- NbV3O10 (space group Pm): MACE-MPA-0+D3(BJ) (machine-learned potential) (remark: doubtful: the cell and its end members may not have kept one structure) energy of mixing from V2O5 and Nb2O5 in the Pmmn structure 9.392 meV/atom